Relaxed structures from a DFT study of Hf(NMe2)4 adsorbed on amorphous Ta2O5 with 4.7 OH per nm²

They can include metastable forms and reference structures, such as a clean host or a free molecule. Learned potentials proposed many of the starting structures, and made any amorphous part.

A slab (C8H36HfN4O66Ta24), relaxed in r2SCAN+rVV10 with the first 49 atoms held:
139
Lattice="11.1278 0 0 -0.443 11.4116 0 0 0 36" pbc="T T F"
H 3.724 9.519 5
H 2.882 7.387 5.176
O 2.842 9.295 5.318
O 2.924 6.495 5.567
H 0.595 9.244 5.573
H 1.855 0.684 6.546
O 0.745 9.534 6.479
H 6.773 5.905 6.679
O 9.882 7.999 6.74
O 7.698 6.181 6.752
O 4.599 10.291 6.785
O 2.536 0.328 7.125
O 4.84 5.154 7.054
Ta 2.679 9.712 7.248
Ta 3.183 6.081 7.387
O 7.596 0.341 7.471
O 9.711 10.951 7.577
H 5.228 4.593 7.747
O 1.61 5.16 7.701
O 10.525 2.332 7.774
O 10.202 5.142 7.752
Ta 9.133 6.652 7.841
O 3.209 7.957 7.753
Ta 5.841 0.005 8.033
O 1.934 2.64 7.963
Ta 10.502 9.309 8.037
O 4.866 1.625 8.154
Ta 9.224 1.087 8.33
Ta 0.371 3.85 8.551
O 7.918 2.576 8.663
O 1.227 9.525 8.707
Ta 3.028 1.444 8.814
O 8.508 8.423 8.819
O 3.427 10.754 8.916
O -0.254 7.551 9.128
O 3.652 5.793 9.381
O 8.093 5.995 9.474
O 5.946 4.169 9.618
O 5.814 10.594 9.649
Ta 7.89 4.029 9.814
O 9.86 3.814 9.904
O 9.649 0.663 10.041
O 5.704 8.032 9.97
O 10.435 9.963 10.014
O 1.763 1.004 10.234
O 3.557 2.826 10.165
O 1.224 3.877 10.188
Ta 7.494 7.897 10.373
O 2.809 8.551 10.393
Ta 4.328 4.607 10.548
Ta 0.816 8.418 10.545
Ta 4.375 9.522 10.606
Ta -0.194 11.4 11.211
O 1.229 6.734 11.383
O 7.718 9.407 11.469
O 3.777 11.23 11.509
O -0.045 2.021 11.567
O 7.98 3.502 11.57
Ta 1.933 2.73 11.719
O 10.238 8.093 11.747
O 1.006 9.98 11.714
O 5.379 5.493 11.896
Ta 10.008 3.567 11.994
O 2.913 4.618 11.952
O 9.929 5.418 12.022
O 7.704 6.832 12.009
O 4.829 9.022 12.34
O 3.557 2.332 12.718
O 9.733 11.094 12.702
O 1.651 0.875 12.759
O 0.768 3.926 12.826
Ta 1.739 5.849 13.02
Ta 3.506 0.413 13.082
Ta 9.659 7.005 13.098
O 2.969 7.277 13.232
Ta 8.221 10.157 13.16
O 6.758 11.346 13.245
Ta 6.494 5.946 13.33
O 9.325 3.134 13.705
O 0.161 6.608 13.954
O 8.667 8.485 13.977
O 2.926 10.13 14.045
Ta 3.998 8.571 14.137
O 8.335 5.715 14.197
O 5.633 7.241 14.244
O 6.322 4.302 14.298
O 4.886 0.844 14.448
O 2.437 5.159 14.738
H 3.059 4.427 14.8
Ta 8.068 3.83 14.986
Ta 6.58 0.387 15.061
O 5.463 9.728 15.099
O 8.033 10.762 15.173
O 7.435 2.066 15.329
H 6.135 9.131 15.45
H 10.643 4.158 15.609
H 3.079 6.929 15.826
O 3.419 7.839 15.807
H 8.443 10.333 15.928
O 9.792 4.141 16.066
H 9.734 1.487 16.614
H 6.528 6.255 16.562
H 10.644 6.544 16.737
H 8.28 6.392 16.777
H 5.442 3.989 16.856
O 6.362 0.167 16.965
N 7.522 4.414 17.013
C 7.383 5.884 17.142
H 1.213 6.278 17.119
H 5.465 10.839 17.373
H 11.004 0.666 17.532
C 6.29 3.779 17.518
C 9.996 1.101 17.601
H 6.418 2.699 17.583
C 0.221 6.443 17.565
H 9.292 0.285 17.829
H 0.259 7.405 18.099
Hf 9.423 4.063 18.23
H 7.223 6.15 18.193
N -0.155 5.358 18.447
H 6.058 4.169 18.513
N 9.931 2.134 18.617
H 1.799 5.021 19.188
C 0.777 5.218 19.546
H 0.23 1.237 19.896
C 10.324 1.612 19.91
N 8.526 4.496 20.031
H 7.552 2.632 20.141
H 9.679 0.774 20.215
H 0.486 4.392 20.2
H 0.816 6.13 20.163
H 9.301 6.427 20.284
H 10.251 2.385 20.677
C 7.632 3.569 20.699
H 6.617 3.979 20.815
C 8.612 5.736 20.773
H 7.632 6.232 20.861
H 7.992 3.326 21.71
H 8.971 5.566 21.8

A slab (C8H36HfN4O66Ta24), relaxed in r2SCAN+rVV10 with the first 49 atoms held:
139
Lattice="11.1278 0 0 -0.443 11.4116 0 0 0 36" pbc="T T F"
H 3.724 9.519 5
H 2.882 7.387 5.176
O 2.842 9.295 5.318
O 2.924 6.495 5.567
H 0.595 9.244 5.573
H 1.855 0.684 6.546
O 0.745 9.534 6.479
H 6.773 5.905 6.679
O 9.882 7.999 6.74
O 7.698 6.181 6.752
O 4.599 10.291 6.785
O 2.536 0.328 7.125
O 4.84 5.154 7.054
Ta 2.679 9.712 7.248
Ta 3.183 6.081 7.387
O 7.596 0.341 7.471
O 9.711 10.951 7.577
H 5.228 4.593 7.747
O 1.61 5.16 7.701
O 10.525 2.332 7.774
O 10.202 5.142 7.752
Ta 9.133 6.652 7.841
O 3.209 7.957 7.753
Ta 5.841 0.005 8.033
O 1.934 2.64 7.963
Ta 10.502 9.309 8.037
O 4.866 1.625 8.154
Ta 9.224 1.087 8.33
Ta 0.371 3.85 8.551
O 7.918 2.576 8.663
O 1.227 9.525 8.707
Ta 3.028 1.444 8.814
O 8.508 8.423 8.819
O 3.427 10.754 8.916
O -0.254 7.551 9.128
O 3.652 5.793 9.381
O 8.093 5.995 9.474
O 5.946 4.169 9.618
O 5.814 10.594 9.649
Ta 7.89 4.029 9.814
O 9.86 3.814 9.904
O 9.649 0.663 10.041
O 5.704 8.032 9.97
O 10.435 9.963 10.014
O 1.763 1.004 10.234
O 3.557 2.826 10.165
O 1.224 3.877 10.188
Ta 7.494 7.897 10.373
O 2.809 8.551 10.393
Ta 4.316 4.601 10.55
Ta 0.81 8.416 10.564
Ta 4.364 9.529 10.56
Ta -0.214 11.394 11.233
O 7.692 9.417 11.447
O 1.339 6.798 11.497
O 3.809 11.207 11.507
O -0.045 2.021 11.591
O 7.976 3.511 11.575
Ta 1.919 2.75 11.717
O 10.271 8.05 11.746
O 1.011 9.98 11.715
O 2.891 4.659 11.92
O 5.386 5.461 11.907
Ta 9.992 3.575 12.002
O 9.899 5.417 12.047
O 7.699 6.837 12.033
O 4.841 8.964 12.301
O 3.562 2.382 12.691
O 9.695 11.034 12.673
O 1.684 0.884 12.773
O 0.756 3.951 12.829
O 7.276 0.225 13.059
Ta 3.558 0.464 13.066
Ta 1.758 5.848 13.12
Ta 9.646 7.028 13.131
Ta 8.095 10.207 13.156
Ta 6.51 5.884 13.336
O 9.327 3.104 13.724
O 2.875 7.371 13.652
O 8.689 8.524 13.934
O 0.147 6.538 13.989
Ta 4.163 8.619 14.083
O 3.115 10.195 14.066
O 8.343 5.736 14.25
O 4.983 0.975 14.315
O 6.402 4.239 14.292
O 5.582 7.109 14.293
O 6.224 9.719 14.44
H 3.192 4.168 14.533
O 2.61 4.931 14.606
Ta 6.686 0.484 14.92
Ta 8.157 3.861 15.041
O 8.258 11.053 15.109
H 9.407 0.286 15.223
H 6.523 9.212 15.209
O 7.496 2.106 15.47
H 10.77 4.123 15.481
H 10.669 8.927 15.722
O 9.954 4.189 15.993
O 4.246 8.677 16.054
H 8.306 8.885 16.241
H 6.412 6.003 16.544
H 0.623 7.752 16.48
H 4.5 7.876 16.521
C -0.267 8.361 16.642
O 5.67 11.181 16.587
H 5.138 10.376 16.695
N 9.723 7.525 16.987
H 0.826 3.212 17.1
H 2.268 4.238 17.089
H 5.638 4.503 17.076
N 7.77 4.468 17.086
C 8.518 8.317 17.152
C 6.487 5.174 17.25
H 7.652 7.68 17.366
H -0.051 9.091 17.437
Hf 9.739 5.619 17.649
C 1.379 3.96 17.67
H 7.046 2.6 17.821
H 8.782 2.846 18.019
N 0.553 5.11 17.955
H 8.608 9.041 17.976
C 7.81 3.348 18.054
H 6.405 5.57 18.27
H 2.159 6.454 18.258
H 1.724 3.478 18.599
C 1.268 6.07 18.778
H 0.635 6.93 19.022
H 7.653 3.727 19.066
N 9.19 5.71 19.631
H 7.848 7.333 19.552
H 1.599 5.625 19.728
H 10.456 4.113 20.154
C 8.232 6.594 20.256
C 9.708 4.77 20.605
H 7.368 6.044 20.668
H 8.914 4.134 21.031
H 8.681 7.146 21.096
H 10.183 5.291 21.45

A slab (C8H36HfN4O66Ta24), relaxed in r2SCAN+rVV10 with the first 49 atoms held:
139
Lattice="11.1278 0 0 -0.443 11.4116 0 0 0 36" pbc="T T F"
H 3.724 9.519 5
H 2.882 7.387 5.176
O 2.842 9.295 5.318
O 2.924 6.495 5.567
H 0.595 9.244 5.573
H 1.855 0.684 6.546
O 0.745 9.534 6.479
H 6.773 5.905 6.679
O 9.882 7.999 6.74
O 7.698 6.181 6.752
O 4.599 10.291 6.785
O 2.536 0.328 7.125
O 4.84 5.154 7.054
Ta 2.679 9.712 7.248
Ta 3.183 6.081 7.387
O 7.596 0.341 7.471
O 9.711 10.951 7.577
H 5.228 4.593 7.747
O 1.61 5.16 7.701
O 10.525 2.332 7.774
O 10.202 5.142 7.752
Ta 9.133 6.652 7.841
O 3.209 7.957 7.753
Ta 5.841 0.005 8.033
O 1.934 2.64 7.963
Ta 10.502 9.309 8.037
O 4.866 1.625 8.154
Ta 9.224 1.087 8.33
Ta 0.371 3.85 8.551
O 7.918 2.576 8.663
O 1.227 9.525 8.707
Ta 3.028 1.444 8.814
O 8.508 8.423 8.819
O 3.427 10.754 8.916
O -0.254 7.551 9.128
O 3.652 5.793 9.381
O 8.093 5.995 9.474
O 5.946 4.169 9.618
O 5.814 10.594 9.649
Ta 7.89 4.029 9.814
O 9.86 3.814 9.904
O 9.649 0.663 10.041
O 5.704 8.032 9.97
O 10.435 9.963 10.014
O 1.763 1.004 10.234
O 3.557 2.826 10.165
O 1.224 3.877 10.188
Ta 7.494 7.897 10.373
O 2.809 8.551 10.393
Ta 4.328 4.604 10.548
Ta 0.815 8.423 10.543
Ta 4.374 9.523 10.607
Ta -0.193 11.402 11.21
O 1.225 6.739 11.387
O 7.72 9.412 11.459
O 3.778 11.233 11.509
O -0.046 2.022 11.566
O 7.978 3.499 11.57
Ta 1.928 2.732 11.721
O 10.235 8.097 11.739
O 1.007 9.983 11.713
O 5.381 5.451 11.923
Ta 10.004 3.565 11.996
O 2.909 4.623 11.951
O 9.926 5.418 12.012
O 7.691 6.835 12.009
O 4.822 9.023 12.341
O 3.555 2.34 12.718
O 9.739 11.098 12.705
O 1.652 0.88 12.762
O 0.767 3.927 12.828
Ta 1.744 5.852 13.014
Ta 3.511 0.421 13.083
Ta 9.657 7.005 13.087
Ta 8.225 10.157 13.149
O 2.97 7.277 13.238
O 6.763 11.346 13.23
Ta 6.488 5.949 13.348
O 9.336 3.125 13.707
O 0.151 6.588 13.959
O 8.67 8.486 13.969
O 2.921 10.139 14.048
Ta 3.995 8.583 14.142
O 8.335 5.732 14.173
O 5.634 7.257 14.249
O 4.892 0.855 14.44
O 6.348 4.346 14.394
O 2.42 5.165 14.75
H 3.024 4.418 14.811
Ta 6.597 0.41 15.043
Ta 8.119 3.859 15.006
O 5.454 9.742 15.098
O 8.031 10.753 15.162
O 7.459 2.073 15.277
H 10.65 4.686 15.4
H 6.132 9.143 15.434
H 10.57 0.784 15.657
H 0.277 2.327 15.821
H 3.086 6.926 15.82
O 3.408 7.842 15.806
O 9.876 4.423 15.916
H 8.42 10.294 15.911
C -0.004 1.419 16.361
H 0.922 0.893 16.636
H 6.691 6.045 16.937
H 8.455 6.208 16.893
O 6.394 0.181 16.952
H 5.673 3.804 17.04
H 1.023 6.368 16.992
N 7.763 4.202 17.099
H 5.489 10.842 17.332
H 2.43 4.351 17.35
C 7.631 5.658 17.35
N 10.334 1.73 17.547
H 6.672 2.459 17.614
C 6.558 3.541 17.633
H 8.917 11.276 17.77
C 0.526 6.101 17.937
H 10.636 6.507 17.896
Hf 9.891 3.653 17.96
C 1.838 4.118 18.248
N 0.504 4.671 18.157
C 10.034 0.542 18.316
H 1.797 3.032 18.36
H 7.628 5.847 18.431
H 10.506 11.393 18.552
H 6.387 3.866 18.662
H 1.048 6.629 18.748
H 2.382 4.523 19.115
H 9.545 0.799 19.256
H 7.778 2.188 19.679
N 9.226 3.71 19.904
C 8.17 2.871 20.436
H 10.553 5.195 20.564
H 7.323 3.459 20.823
C 9.732 4.586 20.944
H 8.539 2.259 21.273
H 8.949 5.258 21.329
H 10.107 4.01 21.803

A slab (C8H36HfN4O66Ta24), relaxed in r2SCAN+rVV10 with the first 49 atoms held:
139
Lattice="11.1278 0 0 -0.443 11.4116 0 0 0 36" pbc="T T F"
H 3.724 9.519 5
H 2.882 7.387 5.176
O 2.842 9.295 5.318
O 2.924 6.495 5.567
H 0.595 9.244 5.573
H 1.855 0.684 6.546
O 0.745 9.534 6.479
H 6.773 5.905 6.679
O 9.882 7.999 6.74
O 7.698 6.181 6.752
O 4.599 10.291 6.785
O 2.536 0.328 7.125
O 4.84 5.154 7.054
Ta 2.679 9.712 7.248
Ta 3.183 6.081 7.387
O 7.596 0.341 7.471
O 9.711 10.951 7.577
H 5.228 4.593 7.747
O 1.61 5.16 7.701
O 10.525 2.332 7.774
O 10.202 5.142 7.752
Ta 9.133 6.652 7.841
O 3.209 7.957 7.753
Ta 5.841 0.005 8.033
O 1.934 2.64 7.963
Ta 10.502 9.309 8.037
O 4.866 1.625 8.154
Ta 9.224 1.087 8.33
Ta 0.371 3.85 8.551
O 7.918 2.576 8.663
O 1.227 9.525 8.707
Ta 3.028 1.444 8.814
O 8.508 8.423 8.819
O 3.427 10.754 8.916
O -0.254 7.551 9.128
O 3.652 5.793 9.381
O 8.093 5.995 9.474
O 5.946 4.169 9.618
O 5.814 10.594 9.649
Ta 7.89 4.029 9.814
O 9.86 3.814 9.904
O 9.649 0.663 10.041
O 5.704 8.032 9.97
O 10.435 9.963 10.014
O 1.763 1.004 10.234
O 3.557 2.826 10.165
O 1.224 3.877 10.188
Ta 7.494 7.897 10.373
O 2.809 8.551 10.393
Ta 0.818 8.425 10.54
Ta 4.331 4.615 10.55
Ta 4.378 9.519 10.61
Ta -0.205 11.405 11.213
O 1.224 6.731 11.367
O 7.719 9.411 11.457
O 3.761 11.216 11.508
O -0.057 2.029 11.564
O 7.988 3.496 11.574
Ta 1.931 2.724 11.713
O 10.236 8.094 11.739
O 1 9.984 11.716
O 5.373 5.545 11.872
Ta 10.007 3.575 12.004
O 2.921 4.605 11.957
O 9.934 5.425 12.014
O 7.715 6.832 12.009
O 4.833 9.019 12.344
O 3.542 2.302 12.711
O 9.708 11.109 12.694
O 1.616 0.871 12.762
O 0.771 3.929 12.82
Ta 1.738 5.849 12.998
Ta 3.465 0.381 13.077
Ta 9.655 7.011 13.086
O 2.993 7.255 13.184
Ta 8.199 10.162 13.153
O 6.697 11.3 13.227
Ta 6.485 5.956 13.326
O 9.335 3.193 13.747
O 0.171 6.642 13.93
O 8.652 8.49 13.956
O 2.89 10.091 14.027
Ta 3.984 8.548 14.133
O 6.265 4.303 14.228
O 8.335 5.699 14.214
O 5.628 7.237 14.266
O 4.819 0.804 14.459
O 2.433 5.199 14.743
H 3.049 4.461 14.794
Ta 6.53 0.366 15.039
Ta 8.012 3.829 14.978
O 5.408 9.716 15.141
O 7.351 2.06 15.193
O 8.016 10.784 15.158
H 0.132 3.402 15.412
H 6.055 9.122 15.545
H 10.914 5.115 15.637
H 3.027 6.865 15.741
O 3.355 7.783 15.768
H 8.371 10.308 15.914
C 10.882 4.141 16.125
H 10.158 8.307 16.069
H 7.713 8.299 16.232
H 9.772 1.699 16.522
N 9.508 3.82 16.557
O 7.173 4.526 16.734
H 6.239 4.75 16.758
O 6.404 0.199 16.958
H 0.425 4.16 16.989
H -0.046 7.149 17.011
C 10.24 7.843 17.061
C 9.512 2.497 17.227
C 7.863 8.042 17.293
N 9.011 7.166 17.427
H 5.541 10.876 17.409
H 8.525 2.266 17.638
H 6.951 7.557 17.654
H 10.497 8.635 17.779
H 7.991 8.976 17.867
H 10.245 2.504 18.04
Hf 8.709 5.282 18.107
H 0.607 5.93 18.649
H 5.831 3.78 18.734
H 1.106 4.396 19.375
H 4.997 5.182 19.442
N 7.11 5.314 19.379
C 5.895 4.547 19.508
N 10.154 4.812 19.487
C 0.408 5.244 19.474
H 0.672 5.768 20.405
H 8.18 6.841 20.36
H 10.532 3.013 20.547
H 5.845 4.031 20.479
C 7.256 6.262 20.467
H 6.42 6.977 20.497
H 8.865 3.615 20.636
C 9.913 3.922 20.605
H 7.298 5.762 21.447
H 10.151 4.408 21.564

A slab (C8H36HfN4O66Ta24), relaxed in r2SCAN+rVV10 with the first 49 atoms held:
139
Lattice="11.1278 0 0 -0.443 11.4116 0 0 0 36" pbc="T T F"
H 3.724 9.519 5
H 2.882 7.387 5.176
O 2.842 9.295 5.318
O 2.924 6.495 5.567
H 0.595 9.244 5.573
H 1.855 0.684 6.546
O 0.745 9.534 6.479
H 6.773 5.905 6.679
O 9.882 7.999 6.74
O 7.698 6.181 6.752
O 4.599 10.291 6.785
O 2.536 0.328 7.125
O 4.84 5.154 7.054
Ta 2.679 9.712 7.248
Ta 3.183 6.081 7.387
O 7.596 0.341 7.471
O 9.711 10.951 7.577
H 5.228 4.593 7.747
O 1.61 5.16 7.701
O 10.525 2.332 7.774
O 10.202 5.142 7.752
Ta 9.133 6.652 7.841
O 3.209 7.957 7.753
Ta 5.841 0.005 8.033
O 1.934 2.64 7.963
Ta 10.502 9.309 8.037
O 4.866 1.625 8.154
Ta 9.224 1.087 8.33
Ta 0.371 3.85 8.551
O 7.918 2.576 8.663
O 1.227 9.525 8.707
Ta 3.028 1.444 8.814
O 8.508 8.423 8.819
O 3.427 10.754 8.916
O -0.254 7.551 9.128
O 3.652 5.793 9.381
O 8.093 5.995 9.474
O 5.946 4.169 9.618
O 5.814 10.594 9.649
Ta 7.89 4.029 9.814
O 9.86 3.814 9.904
O 9.649 0.663 10.041
O 5.704 8.032 9.97
O 10.435 9.963 10.014
O 1.763 1.004 10.234
O 3.557 2.826 10.165
O 1.224 3.877 10.188
Ta 7.494 7.897 10.373
O 2.809 8.551 10.393
Ta 0.808 8.429 10.541
Ta 4.332 4.615 10.556
Ta 4.378 9.511 10.602
Ta 0.238 0.002 11.2
O 1.224 6.767 11.418
O 7.693 9.408 11.464
O 3.745 11.201 11.502
O -0.048 2.037 11.555
O 7.998 3.497 11.589
Ta 1.944 2.725 11.712
O 10.192 8.09 11.682
O 0.99 9.986 11.721
O 5.366 5.499 11.913
Ta 10.01 3.569 12.011
O 2.916 4.59 11.953
O 9.973 5.414 11.973
O 7.678 6.815 11.987
O 4.805 9.014 12.344
O 3.553 2.261 12.677
O 9.72 11.12 12.7
O 1.594 0.868 12.77
O 0.798 3.917 12.858
Ta 1.718 5.817 13.015
Ta 9.638 6.995 13.04
Ta 3.433 0.351 13.065
O 6.651 11.358 13.058
O 3.077 7.119 13.219
Ta 8.21 10.185 13.154
Ta 6.453 5.982 13.369
O 9.425 3.172 13.771
O 0.129 6.665 13.909
O 8.665 8.489 13.923
O 2.829 10.041 13.997
O 8.319 5.711 14.126
Ta 3.952 8.521 14.118
O 5.687 7.353 14.281
O 6.213 4.44 14.438
O 4.775 0.754 14.463
Ta 6.558 0.33 14.835
H 0.125 1.477 14.814
O 2.304 5.302 14.84
Ta 8.013 3.815 14.912
H -0.076 10.438 14.932
O 7.94 10.722 15.047
O 5.34 9.764 15.115
O 7.306 2.003 15.166
H 1.788 4.656 15.331
H 6.054 9.153 15.334
H 2.986 6.891 15.765
O 3.335 7.804 15.781
H 8.023 8.446 15.776
C 0.138 1.494 15.909
C -0.151 10.509 16.025
H 1.186 1.62 16.227
H 10.707 2.372 16.236
H 10.463 9.595 16.37
H 0.862 10.447 16.447
N 10.705 0.283 16.465
H 10.05 7.732 16.492
O 8.57 4.112 16.553
N 8.094 8.504 16.797
H 6.602 6.986 16.926
O 6.381 11.375 16.942
H 8.88 6.533 17.04
Hf 8.526 10.947 17.125
C 9.196 7.575 17.15
H 5.997 8.613 17.239
H 5.733 10.733 17.249
H 8.8 2.402 17.312
C 6.85 7.949 17.381
N 8.756 1.696 18.061
H 6.671 2.024 18.069
H 9.501 7.758 18.181
H 6.997 7.8 18.448
H 10.825 1.716 18.505
C 7.499 2.021 18.77
H -0.005 10.621 18.887
C 9.885 2.009 18.964
N 9.055 10.305 19.006
H 7.581 3.006 19.236
H 9.898 3.081 19.185
H 7.315 1.273 19.544
H 7.054 9.889 19.526
C 10.382 10.214 19.575
H 10.661 9.173 19.804
H 9.76 1.448 19.889
C 8.067 9.8 19.933
H 8.228 8.741 20.196
H 10.455 10.774 20.521
H 8.082 10.365 20.879

A slab (C8H36HfN4O66Ta24), relaxed in r2SCAN+rVV10 with the first 49 atoms held:
139
Lattice="11.1278 0 0 -0.443 11.4116 0 0 0 36" pbc="T T F"
H 3.724 9.519 5
H 2.882 7.387 5.176
O 2.842 9.295 5.318
O 2.924 6.495 5.567
H 0.595 9.244 5.573
H 1.855 0.684 6.546
O 0.745 9.534 6.479
H 6.773 5.905 6.679
O 9.882 7.999 6.74
O 7.698 6.181 6.752
O 4.599 10.291 6.785
O 2.536 0.328 7.125
O 4.84 5.154 7.054
Ta 2.679 9.712 7.248
Ta 3.183 6.081 7.387
O 7.596 0.341 7.471
O 9.711 10.951 7.577
H 5.228 4.593 7.747
O 1.61 5.16 7.701
O 10.525 2.332 7.774
O 10.202 5.142 7.752
Ta 9.133 6.652 7.841
O 3.209 7.957 7.753
Ta 5.841 0.005 8.033
O 1.934 2.64 7.963
Ta 10.502 9.309 8.037
O 4.866 1.625 8.154
Ta 9.224 1.087 8.33
Ta 0.371 3.85 8.551
O 7.918 2.576 8.663
O 1.227 9.525 8.707
Ta 3.028 1.444 8.814
O 8.508 8.423 8.819
O 3.427 10.754 8.916
O -0.254 7.551 9.128
O 3.652 5.793 9.381
O 8.093 5.995 9.474
O 5.946 4.169 9.618
O 5.814 10.594 9.649
Ta 7.89 4.029 9.814
O 9.86 3.814 9.904
O 9.649 0.663 10.041
O 5.704 8.032 9.97
O 10.435 9.963 10.014
O 1.763 1.004 10.234
O 3.557 2.826 10.165
O 1.224 3.877 10.188
Ta 7.494 7.897 10.373
O 2.809 8.551 10.393
Ta 0.823 8.469 10.52
Ta 4.334 4.616 10.554
Ta 4.395 9.499 10.632
Ta 0.227 0.018 11.211
O 1.228 6.741 11.373
O 7.726 9.422 11.447
O 3.761 11.227 11.471
O -0.05 2.052 11.56
O 8.009 3.514 11.6
Ta 1.955 2.713 11.707
O 10.226 8.092 11.703
O 1 10.001 11.71
O 5.375 5.508 11.893
Ta 10.007 3.583 12.024
O 2.923 4.595 11.965
O 10.014 5.423 11.99
O 7.691 6.837 11.99
O 4.799 9.011 12.341
O 3.541 2.27 12.695
O 9.718 11.126 12.702
O 1.599 0.872 12.752
O 0.831 3.902 12.906
Ta 1.689 5.853 12.931
Ta 3.456 0.325 13.047
Ta 9.625 7.021 13.059
Ta 8.204 10.168 13.136
O 6.727 11.319 13.202
O 3.041 7.087 13.259
Ta 6.448 5.977 13.367
O 9.468 3.193 13.8
O 0.14 6.676 13.905
O 8.659 8.499 13.96
O 2.835 10.062 14.003
O 8.316 5.712 14.095
O 5.617 7.276 14.314
Ta 3.926 8.503 14.256
O 4.81 0.756 14.409
O 6.207 4.429 14.413
H 0.944 3.095 14.795
Ta 8.021 3.829 14.923
Ta 6.528 0.364 15.019
O 2.22 5.328 15.02
O 5.421 9.699 15.099
H 2.116 0.957 15.24
O 7.296 2.042 15.178
H 3.163 2.416 15.174
H 2.718 6.16 15.205
O 8.002 10.764 15.158
H 6.125 9.085 15.341
H 10.888 1.194 15.479
C 2.351 1.919 15.708
N 1.146 2.769 15.748
O 3.253 7.875 15.802
H 8.333 10.253 15.9
H 0.022 6.686 16.138
C -0.004 1.967 16.216
H 10.255 2.601 16.367
O 8.555 4.226 16.536
H 2.666 1.69 16.73
H 5.665 5.201 16.653
O 6.321 0.156 16.938
H 4.291 6.263 16.933
H 2.217 7.19 16.901
Hf 2.097 4.464 16.966
H 0.264 1.507 17.167
H 5.527 2.814 17.186
C 0.208 6.922 17.186
C 4.843 5.41 17.343
H 0.023 7.99 17.337
H 5.477 10.761 17.271
N 3.995 4.231 17.512
N 1.61 6.596 17.52
H 10.657 6.352 17.82
C 4.778 3.087 17.937
H 10.256 4.118 17.939
H 4.149 2.213 18.119
H 5.273 5.715 18.307
N 1.116 3.8 18.632
C 10.804 3.808 18.83
H 5.313 3.309 18.87
C 1.925 6.943 18.915
H 10.43 2.812 19.108
H 2.965 6.696 19.13
H 1.772 8.013 19.087
H 10.526 4.489 19.65
H 1.283 6.373 19.586
H 2.858 3.399 19.755
C 1.774 3.367 19.854
H 1.478 2.343 20.123
H 1.492 4.01 20.702

A slab (C8H36HfN4O66Ta24), relaxed in r2SCAN+rVV10 with the first 49 atoms held:
139
Lattice="11.1278 0 0 -0.443 11.4116 0 0 0 36" pbc="T T F"
H 3.724 9.519 5
H 2.882 7.387 5.176
O 2.842 9.295 5.318
O 2.924 6.495 5.567
H 0.595 9.244 5.573
H 1.855 0.684 6.546
O 0.745 9.534 6.479
H 6.773 5.905 6.679
O 9.882 7.999 6.74
O 7.698 6.181 6.752
O 4.599 10.291 6.785
O 2.536 0.328 7.125
O 4.84 5.154 7.054
Ta 2.679 9.712 7.248
Ta 3.183 6.081 7.387
O 7.596 0.341 7.471
O 9.711 10.951 7.577
H 5.228 4.593 7.747
O 1.61 5.16 7.701
O 10.525 2.332 7.774
O 10.202 5.142 7.752
Ta 9.133 6.652 7.841
O 3.209 7.957 7.753
Ta 5.841 0.005 8.033
O 1.934 2.64 7.963
Ta 10.502 9.309 8.037
O 4.866 1.625 8.154
Ta 9.224 1.087 8.33
Ta 0.371 3.85 8.551
O 7.918 2.576 8.663
O 1.227 9.525 8.707
Ta 3.028 1.444 8.814
O 8.508 8.423 8.819
O 3.427 10.754 8.916
O -0.254 7.551 9.128
O 3.652 5.793 9.381
O 8.093 5.995 9.474
O 5.946 4.169 9.618
O 5.814 10.594 9.649
Ta 7.89 4.029 9.814
O 9.86 3.814 9.904
O 9.649 0.663 10.041
O 5.704 8.032 9.97
O 10.435 9.963 10.014
O 1.763 1.004 10.234
O 3.557 2.826 10.165
O 1.224 3.877 10.188
Ta 7.494 7.897 10.373
O 2.809 8.551 10.393
Ta 0.815 8.419 10.547
Ta 4.328 4.616 10.551
Ta 4.378 9.508 10.621
Ta -0.195 11.398 11.204
O 1.234 6.762 11.407
O -0.041 2.016 11.546
O 7.709 9.387 11.48
O 3.771 11.203 11.518
O 8.007 3.515 11.584
Ta 1.949 2.725 11.721
O 10.224 8.106 11.728
O 1.011 9.99 11.714
O 5.353 5.559 11.874
Ta 10.065 3.586 11.953
O 2.919 4.61 11.955
O 9.966 5.428 11.951
O 7.7 6.806 11.986
O 4.808 8.991 12.363
O 3.563 2.297 12.678
O 9.743 11.083 12.714
O 1.62 0.883 12.787
O 0.782 3.912 12.843
Ta 1.808 5.883 13.037
Ta 3.47 0.38 13.082
Ta 9.667 6.98 13.057
O 6.702 11.304 13.123
Ta 8.244 10.13 13.19
Ta 6.481 5.97 13.314
O 3.049 7.211 13.304
O 9.377 3.1 13.697
O 0.149 6.624 13.924
O 8.653 8.426 13.947
O 2.871 10.094 14.025
O 8.322 5.634 14.135
O 6.235 4.276 14.2
Ta 4.082 8.629 14.223
O 5.69 7.255 14.299
O 4.824 0.829 14.45
Ta 7.953 3.681 14.767
O 2.366 5.222 14.822
Ta 6.521 0.169 14.899
H 10.596 0.923 14.917
H -0.298 10.163 15.031
O 5.368 9.808 15.105
O 8.057 10.706 15.098
O 7.328 1.982 15.232
H 1.992 4.419 15.193
H 0.269 8.526 15.385
H -0.004 2.398 15.735
H 3.006 6.948 15.781
O 3.385 7.843 15.827
C 0.089 9.517 15.819
C 10.901 1.336 15.876
H 6.768 8.592 15.988
H 1.069 9.906 16.124
H 0.668 0.822 16.224
H 8.674 7.226 16.271
H 9.006 1.645 16.511
O 8.575 4.099 16.532
H 8.979 4.961 16.675
H 7.176 6.402 16.785
N 9.827 1.161 16.88
N 7.15 8.507 16.935
O 6.914 0.031 16.961
C 7.865 7.224 17
N 10.302 9.435 16.956
Hf 8.515 10.395 17.105
H 6.802 0.856 17.442
H -0.147 7.499 17.439
H 5.337 7.611 17.573
H 5.4 9.37 17.723
C 5.977 8.457 17.834
C -0.297 8.48 17.915
H 10.487 2.869 17.951
H 8.271 7.089 18.004
C 10.207 1.829 18.137
H 0.684 8.794 18.299
H 11.055 1.302 18.575
H 9.376 1.797 18.839
H 10.158 8.346 18.763
H 6.327 8.361 18.862
N 8.268 10.59 19.155
H 6.189 10.892 19.296
H 10.349 10.448 19.513
C 7.079 10.901 19.922
C 9.412 10.579 20.054
H 7.6 0.479 20.403
H 9.926 0.113 20.614
H 6.926 10.175 20.735
H 9.334 9.774 20.8
